Calculated properties

Calculations on LiNaNb2O6 in R3, No. 146 with DFT-PBEsol yield a hole mass (harmonic mean over directions) of 2.671 m_e and an energy of mixing from LiNbO3 and NaNbO3 in the R3c structure of 16.64 meV/atom.
With DFT (LDA), we obtain for a two-dimensional structure of 1T-HfSe2 in P-3m1, No. 164 (2-layer slab) an ionization energy of 5.55 eV.
Calculations on KO3Sb in R-3, No. 148 with PBEsol+D3 (remark: doubtful: it includes the strain energy of another functional's geometry) yield a formation energy of -1.65 eV/atom.
With PBE+D3(BJ), we obtain for the (110) surface of CuAlTe2 in I-42d (8.5 Å film) (remark: doubtful: it includes the strain energy of another functional's geometry) a surface energy of 0.55 J/m2.
Calculations on AlAs5Ga3In2Sb in Cm, No. 8 with r²SCAN+D4 (remark: doubtful: so small a gap may close between the k-points) yield a calculated band gap of 0.03 eV.
With BLYP, we obtain for InGaAl2N4 in P1 (remark: doubtful: it includes the strain energy of another functional's geometry) a formation energy of -0.93 eV/atom.
Calculations on the hcp Tc (0001) surface (8.8 Å thick film) with DFT-PBE yield a mean distance to the nearest neighbour of 2.587 Å, a distance between the film's outermost nuclei of 6.436 Å and a shortest distance between two atoms of 2.587 Å.
With WC, we obtain for AlAu in Pnma, No. 62 a density of states within about 0.2 eV of the Fermi level of 0.233 states/eV per atom.
Calculations on V_Si⁰ (next to 1 Ge and 3 Si) in ordered Si0.5Ge0.5 in P-6m2, No. 187 (32-atom simulation cell) with HSE03 yield a calculated widest gap near the Fermi level of 0.456 eV and a calculated gap between filled and empty levels of 0.456 eV. When Si0.5Ge0.5 (alloy, amorphous) is measured, the optical gap is 1.43 eV (film, hydrogenated a-Si,Ge:H, about 50 at.% Ge, magnetron sputtered, Tauc plot).
Calculations on Al_Sc⁰ in AlO3Sc in R3c, No. 161 (40 atoms per supercell, pure elements as reference) with MACE-MPA-0+D3(BJ) (machine-learned potential) yield a formation energy of 1.77 eV.
Calculations on the CoCu2 (001) surface in I4/mmm, No. 139 (16.9 Å thick film) with MEAM (force field) yield a surface energy of 1.39 J/m2.
Calculations on Ge_i⁰ in Ge2O6Sn in C2, No. 5 (36 atoms per supercell, pure elements as reference) with DFT-PBE (remark: doubtful: it includes the strain energy of another functional's geometry) yield a formation energy of 1.62 eV.
Calculations on ordered In0.25Al0.75As in P-4m2, No. 115 with DFT (LDA) yield a calculated widest gap near the Fermi level of 0.825 eV and a calculated gap between filled and empty levels of 0.825 eV.
Calculations on Al3O6Sc in P-3m1, No. 164 with DFT-PBE yield a formation energy of -3.02 eV/atom.
With MACE-MPA-0 (machine-learned potential), we obtain for S_Se (site 2 of 4) in ordered Hf0.75Zr0.25Se2 in P2/m, No. 10 (1/16 substitution) (remark: doubtful: it includes the strain energy of another functional's geometry) a substitution energy of -0.36 eV.
Calculations on NbO4Ti in I-4m2, No. 119 with DFT-PBEsol yield a density of states within about 0.2 eV of the Fermi level of 0.571 states/eV per atom, a spin polarisation near the Fermi level of 56.57 % and a largest spin moment on one atom of 0.309 μB.
With DFT-PBEsol, we obtain for the bcc Li (110) surface (12.1 Å thick film) a calculated band gap of 0.00 eV. Measurements on bulk Li (bcc, Im-3m) find a band gap of 0 eV (a metal, no gap).
Calculations on O_N (next to 5 Ti and 1 Zr) in ordered Zr0.25Ti0.75N in Cmmm, No. 65 (1/16 substitution) with DFT-PBE yield a substitution energy of -1.73 eV.
With DFT-PBE, we obtain for the Al2Ga2InSb5 (11-20) surface in R3m, No. 160 (8.9 Å thick film) a surface energy of 0.43 J/m2.
With optB88-vdW, we obtain for GeIrNi3Si3 in Pm, No. 6 a density of states within about 0.4 eV of the Fermi level of 0.287 states/eV per atom.
With HSE06@PBE, we obtain for vacancy-ordered double perovskite Rb2PdCl6 in Fm-3m a calculated widest gap near the Fermi level of 2.470 eV and a calculated gap between filled and empty levels of 2.470 eV.
With DFT (LDA), we obtain for the Ag3Pd (100) surface in I4/mmm, No. 139 (6.2 Å thick film) a work function of 4.82 eV.
With DFT-PBEsol, we obtain for the (11-20) surface of MnHgSeTe in P3m1 (4.4 Å film) (remark: not the ground state) a surface energy of 0.25 J/m2.
With TPSS, we obtain for V_Al⁰ in ordered In0.5Al0.5N in P3m1, No. 156 (36-atom simulation cell) a net spin moment of the cell of 2.986 μB and a largest spin moment on one atom of 0.456 μB.
Calculations on the delta′-NTi2 (110) surface (10.2 Å thick film) with DFT-PBEsol yield a surface energy of 3.03 J/m2.
Calculations on Ta_Hf in CHf2O in R-3m, No. 166 (1/14 substitution) with DFT-PBEsol yield a substitution energy of 1.32 eV.
Calculations on Te_Sb⁰ in a sheet of Sb2Te3 (supercell of 35 atoms, under tellurium-rich conditions) with SevenNet-0+D3(BJ) (machine-learned potential) yield a formation energy of 0.33 eV.
With PET-MAD-S 1.6 (machine-learned potential), we obtain for Hg2S4SeZn3 in Imm2, No. 44 a shear modulus (Hill average) of 21.49 GPa, a Young's modulus (Hill average) of 57.99 GPa, a Poisson's ratio (Hill average) of 0.349, a longitudinal speed of sound in a polycrystal of 3.966 km/s, a transverse speed of sound in a polycrystal of 1.908 km/s and an elastic Debye temperature of 225.8 K.
Calculations on a two-dimensional structure of BrC2ILa2 with DFT (r2SCAN) yield a work function of 4.64 eV.
Calculations on the CdNa2Se4Sn (010) surface in C2/m, No. 12 (9.9 Å thick film) with PBE0@PBE yield a calculated smallest direct gap of 1.980 eV.
Calculations on AlGaIn2Sb4 in Pmm2, No. 25 with DFT-PBEsol yield a calculated gap between filled and empty levels of 0.000 eV.
Calculations on the (100) surface of β-Ga2O3 in C2/m (6.1 Å film) with PW91 yield a calculated smallest direct gap of 2.065 eV. Experimentally, bulk Ga2O3 (β, C2/m) has a smallest direct gap of 4.9 eV (ARPES).